{"compound": "LuGeCl7", "space_group": "P-3", "method": "DD-RSH-CAM with spin-orbit coupling", "calculated DD-RSH-CAM E_g(min. direct) − E_g(fundamental) [eV]": 0.00}
{"compound": "ordered K0.5Na0.5Cl", "space_group": "I41/amd, tetragonal", "method": "DD-RSH-CAM", "calculated DD-RSH-CAM E_g(min. direct) − E_g(fundamental) [eV]": 0.00}
{"compound": "Cs2TeBr6 (cesium hexabromotellurate(IV))", "space_group": "P-3m1, trigonal", "method": "DD-RSH-CAM with spin-orbit coupling", "calculated DD-RSH-CAM E_g(min. direct) − E_g(fundamental) [eV]": 0.34}
{"compound": "MgF2·4H2O", "space_group": "C2/m, monoclinic", "method": "DD-RSH-CAM", "calculated DD-RSH-CAM E_g(min. direct) − E_g(fundamental) [eV]": 0.00}
{"compound": "Ba4HgCdP4", "space_group": "Cm, monoclinic", "method": "DD-RSH-CAM with spin-orbit coupling", "calculated DD-RSH-CAM E_g(min. direct) − E_g(fundamental) [eV]": 0.00}
{"compound": "cubic sodium tetraselenophosphate", "space_group": "I-43m, cubic", "method": "DD-RSH-CAM with spin-orbit coupling", "calculated DD-RSH-CAM E_g(min. direct) − E_g(fundamental) [eV]": 0.00}
{"compound": "KHCO3 (potassium acid carbonate)", "space_group": "P-1, triclinic", "method": "DD-RSH-CAM", "calculated DD-RSH-CAM E_g(min. direct) − E_g(fundamental) [eV]": 0.21}
{"compound": "Li3Al2H8(BH4)", "space_group": "P21, monoclinic", "method": "DD-RSH-CAM", "calculated DD-RSH-CAM E_g(min. direct) − E_g(fundamental) [eV]": 0.15}
{"compound": "LaLuO3", "space_group": "R3c", "method": "DD-RSH-CAM with spin-orbit coupling", "calculated DD-RSH-CAM E_g(min. direct) − E_g(fundamental) [eV]": 0.16}
{"compound": "cubic perovskite caesium lead bromide", "method": "DD-RSH-CAM with spin-orbit coupling", "calculated DD-RSH-CAM E_g(min. direct) − E_g(fundamental) [eV]": 0.00}
{"compound": "CsAgH2", "space_group": "R-3c, rhombohedral", "method": "DD-RSH-CAM with spin-orbit coupling", "calculated DD-RSH-CAM E_g(min. direct) − E_g(fundamental) [eV]": 0.04}
{"compound": "SrMgZnN2", "space_group": "P3m1, trigonal", "method": "DD-RSH-CAM with spin-orbit coupling", "calculated DD-RSH-CAM E_g(min. direct) − E_g(fundamental) [eV]": 0.00}